| formula | space group | case | theory | remark | E_surf [J/m²] |
|---|---|---|---|---|---|
| Tl2CdGeS4 (100) surface | I-42m | film thickness 11.5 Å | PET-MAD-S 1.6 (machine-learned potential) | - | 0.22 |
| GdPdTl | P-62m | (10-10) surface, 6.7 Å film | HISS | doubtful: it includes the strain energy of another functional's geometry | 1.26 |
| RuRh2Pt (100) surface | I-4m2 | film thickness 7.6 Å | TM | doubtful: it includes the strain energy of another functional's geometry | 3.11 |
| Ta2WMoP4 | P-6m2 | (11-20) surface, 4.9 Å film | SevenNet-0 (machine-learned potential) | - | 1.58 |
| Pt5Al | C2/m | (100) surface, 5.7 Å film | HSE06 hybrid DFT | doubtful: it includes the strain energy of another functional's geometry | 1.63 |
| Rh2ZnGe (110) surface | Fm-3m | film thickness 10.6 Å | HSE06 hybrid DFT | doubtful: it includes the strain energy of another functional's geometry | 1.25 |
| Na4GaI5 (110) surface | C2/m | film thickness 8.6 Å | N12 | doubtful: it includes the strain energy of another functional's geometry | 0.15 |
| YRh2Ga2 (100) surface | P4/nmm | film thickness 4.2 Å | BEEF-vdW | doubtful: it includes the strain energy of another functional's geometry | 1.23 |
| Pd2NiAu3Sn6 | C2/m | (100) surface, 10.8 Å film | OFR2 | doubtful: it includes the strain energy of another functional's geometry | 0.87 |
| La2Ni2Ga | Cmmm | (100) surface, 5.9 Å film | PET-OMat-S (machine-learned potential) | - | 1.01 |
| InBiTe2 (11-20) surface | R-3m | film thickness 9.0 Å | DFT (PBEsol) | - | 0.35 |
| InSn | Pmmn | (001) surface, 13.4 Å film | HSE06 hybrid DFT | doubtful: it includes the strain energy of another functional's geometry | 0.30 |
| CaNi2SiAs (100) surface | I4mm | film thickness 6.0 Å | HSE06 hybrid DFT | doubtful: it includes the strain energy of another functional's geometry | 1.22 |
| Au5Ag6Zn (001) surface | Immm | film thickness 18.1 Å | DFT (PBEsol) | - | 1.15 |
| RbHgTlCl6 (11-20) surface | P312 | film thickness 13.6 Å | r2SCAN meta-GGA | doubtful: it includes the strain energy of another functional's geometry | 0.11 |
| CdSnZnO3 (010) surface | P21/m | film thickness 6.6 Å | HSE06 hybrid DFT | - | 0.54 |
| CsCl-type FeSi (110) surface | - | film thickness 5.8 Å | DFT-LDA | - | 2.26 |
| RuPt (110) surface | P4/mmm | film thickness 11.4 Å | vdW-DF3-opt1 | - | 2.83 |
| Zr2AuGe2 (100) surface | P4/mbm | film thickness 3.4 Å | HSE06 hybrid DFT | doubtful: it includes the strain energy of another functional's geometry | 1.52 |
| Ta2W9Mo | P-3m1 | (10-10) surface, 11.6 Å film | HSE06 hybrid DFT | doubtful: it includes the strain energy of another functional's geometry | 3.86 |
| LiLuS2 | I41/amd | (101) surface, 9.5 Å film | N12 | doubtful: it includes the strain energy of another functional's geometry | 0.45 |
| Ba5Ca (010) surface | Amm2 | film thickness 6.4 Å | r2SCAN+SOC | doubtful: it includes the strain energy of another functional's geometry | 0.35 |
| Ag2CuAl2 (11-20) surface | R3m | film thickness 8.6 Å | SevenNet-l3i5 (machine-learned potential) | - | 0.91 |
| CuGeAsS | R3m | (11-20) surface, 5.7 Å film | HSE12s | doubtful: it includes the strain energy of another functional's geometry | 0.66 |
| BiPO4 | Cmcm | (100) surface, 10.5 Å film | HSEsol | doubtful: it includes the strain energy of another functional's geometry | 0.53 |
| Mg5Rh6Si (010) surface | Cmmm | film thickness 12.9 Å | DFT (PBEsol) | - | 1.63 |
| MgFeIr2 | Fm-3m | (110) surface, 8.5 Å film | DFT-LDA | doubtful: it includes the strain energy of another functional's geometry | 2.59 |
| TiPd7Cu4 (10-10) surface | P-3m1 | film thickness 11.1 Å | HSE06 hybrid DFT | doubtful: it includes the strain energy of another functional's geometry | 1.51 |
| Ga3AlAs2Sb2 | Cm | (010) surface, 10.5 Å film | r2SCAN meta-GGA | - | 0.58 |
| TlCdAsBr6 (11-20) surface | P312 | film thickness 3.5 Å | SevenNet-l3i5 (machine-learned potential) | - | 0.07 |
| Mg2Ir3Sb | P-3m1 | (10-10) surface, 7.7 Å film | r2SCAN meta-GGA | - | 1.71 |
| epsilon1-Cu3Ge (001) surface | - | film thickness 13.5 Å | vdW-DF3-opt1 | doubtful: it includes the strain energy of another functional's geometry | 1.18 |